Calculated properties

Within HSE06-D3(BJ)//r2SCAN+rVV10, the etch step (*Si)2(*SiBr)SiBr + HF(g) → (*Si)2(*SiBr)SiF + HBr(g) (HF replacing Br) on dimerized Si(100)-(2×1) with one terminal Si-Br bond per dimer atom (periodic slab with a lateral area of 1.18 nm²) (remark: its k-points omit Γ, so the gap may be too wide) is found to have a theoretical band gap of the thin slab before the reaction step, including surface states of 1.93 eV, a highest occupied level of the slab relative to the vacuum level before reaction of -6.26 eV, a LUMO level of the slab before the etch step (E<sub>vac</sub> = 0) of -4.33 eV, a theoretical thin-slab band gap including surface states at the transition state of 1.92 eV, a theoretical thin-slab band gap including surface states after the reaction step and removal of any gaseous product of 1.93 eV and a highest occupied energy level of the slab relative to vacuum after the reaction step and removal of any gaseous product of -6.35 eV.

The etch step (*O)2TiF2 + HCl(g) → (*O)TiClF2 + *OH (HCl breaking the Ti-O back bond; once the site has reacted with 1 HF; Ti in place of the reacting Si atom; the site also has a dative bond to *OH) on α-cristobalite SiO<sub>2</sub>(101) at a single-silanol coverage of 4.9 groups/nm² (periodic slab with a lateral area of 1.63 nm²) was studied in HSE06-D3(BJ)//r2SCAN+rVV10, where its theoretical band gap of the thin slab before the reaction step, including surface states equals 6.01 eV, its highest occupied level of the slab relative to the vacuum level before reaction equals -9.24 eV, its LUMO level of the slab before the etch step (E<sub>vac</sub> = 0) equals -3.23 eV and its theoretical band gap of the thin slab with adsorbed products, including surface states equals 4.88 eV.

Within HSE06-D3(BJ)//r2SCAN+rVV10, the etch step (*N)SiF3 + H2O(g) → *NH + SiF3(OH)(g) (H2O breaking the last Si-N back bond; once the site has reacted with 2 HF) on β-Si3N4(0001) with 6.0 OH and 6.0 NH per nm² (1.50 nm² cell) (remark: one edge is a state of the slab's back; the surface is metastable, as it has a lower form) is found to have a theoretical band gap of the thin slab before the reaction step, including surface states of 5.02 eV, a highest occupied level of the slab relative to the vacuum level before reaction of -7.11 eV, a LUMO level of the slab before the etch step (E<sub>vac</sub> = 0) of -2.10 eV, a theoretical thin-slab band gap including surface states after the reaction step and removal of any gaseous product of 5.05 eV, a highest occupied energy level of the slab relative to vacuum after the reaction step and removal of any gaseous product of -6.80 eV and a slab LUMO energy vs. vacuum after reaction, with any gas-phase product removed of -1.75 eV.

Within HSE06-D3(BJ)//r2SCAN+rVV10, the etch step HF(g) → F (on 1 In) + H (on 1 O) (HF splitting its H-F bond, starting over In and O) on hydroxylated bixbyite In2O3(111), with 3.4 bridging OH per nm² (periodic slab with a lateral area of 1.78 nm²) is found to have a theoretical band gap of the thin slab before the reaction step, including surface states of 2.70 eV, a highest occupied level of the slab relative to the vacuum level before reaction of -6.47 eV, a LUMO level of the slab before the etch step (E<sub>vac</sub> = 0) of -3.77 eV and a theoretical band gap of the thin slab with adsorbed products, including surface states of 2.67 eV.

Within HSE06-D3(BJ)//r2SCAN+rVV10, the etch step (*Si)2SiCl2 → the surface without it + SiCl2(g) (SiCl2 leaving; once the site has reacted with 1 Cl2) on (2×1) Si<sub>0.5</sub>Ge<sub>0.5</sub>(100) with one chlorine atom chemisorbed on each atom of the surface dimers (Si site with initial bond lengths Si–Cl 2.04 and 2.06 Å, Si–Si 2.33 and 2.33 Å, cleavage of the 2.33 Å bond, 1.22 nm² surface cell) (remark: includes the strain of a crowded layer; its k-points omit Γ, so the gap may be too wide; one random arrangement of the alloy) is found to have a theoretical band gap of the thin slab before the reaction step, including surface states of 1.84 eV, a highest occupied level of the slab relative to the vacuum level before reaction of -6.56 eV, a LUMO level of the slab before the etch step (E<sub>vac</sub> = 0) of -4.72 eV, a theoretical thin-slab band gap including surface states after the reaction step and removal of any gaseous product of 1.14 eV, a highest occupied energy level of the slab relative to vacuum after the reaction step and removal of any gaseous product of -6.64 eV and a slab LUMO energy vs. vacuum after reaction, with any gas-phase product removed of -5.51 eV.

A neutral C atom on Si's site in clean Si(001)-2×1, calculated in a cell of four dimers (periodic cell with a 1.18 nm² cross section) was studied in HSE06-D3(BJ)//r2SCAN+rVV10 (remark: its k-points omit Γ, so the gap may be too wide), where its theoretical gap of the thin slab with its surface states (with C in the third atomic layer (under a dimer row)) equals 0.77 eV, its highest occupied level of the slab (with C in the third atomic layer (under a dimer row), relative to vacuum) equals -5.45 eV, its lowest unoccupied level of the slab (with C in the third atomic layer (under a dimer row), relative to vacuum) equals -4.68 eV, its theoretical gap of the thin slab with its surface states (with C in the fourth atomic layer (between the dimer rows)) equals 0.71 eV, its highest occupied level of the slab (with C in the fourth atomic layer (between the dimer rows), relative to vacuum) equals -5.46 eV and its lowest unoccupied level of the slab (with C in the fourth atomic layer (between the dimer rows), relative to vacuum) equals -4.75 eV.